Calculated properties

The (11-20) surface plane of rhombohedral HgK<sub>4</sub>P<sub>2</sub> (space group R-3m) (film thickness 5.6 Å) was studied in DFT-PBE, where its electron affinity χ equals 1.49 eV.

Within HSE06@PBE, the (11-20) surface plane of trigonal ZnSiN<sub>2</sub> (space group P3m1) (film thickness 9.2 Å) is found to have an electron affinity χ of 3.74 eV.

Within HSE06@PBE, the (10-10) surface of wurtzite MgS (space group P63mc) (10.5 Å film) is found to have an electron affinity χ of 2.80 eV.

Within PBE+D3(BJ), a free-standing 2D crystal of rhombohedral BiSbTe<sub>3</sub> (space group R3m) (1-layer slab) is found to have an electron affinity χ of 4.26 eV.

Within HSE06@PBE, the (010) surface plane of monoclinic ZnCd<sub>2</sub>S<sub>2</sub>Se (space group Cm) (film thickness 8.0 Å) is found to have an electron affinity χ of 3.70 eV.

Within PBE+D3(BJ), a free-standing 2D crystal of 2H epsilon-GaSe (3 ML) is found to have an electron affinity χ of 4.06 eV. Experiment gives GaSe (phase not stated) an electron affinity of 3.35 eV.

Within HSE06@PBE, the (010) surface plane of M'-TaYO<sub>4</sub> (film thickness 16.3 Å) is found to have an electron affinity χ of 2.81 eV.

The (010) surface plane of monoclinic ordered Ga<sub>0.6</sub>Al<sub>0.4</sub>P (space group Cm) (film thickness 3.8 Å) was studied in DFT-PBE, where its electron affinity χ equals 3.76 eV.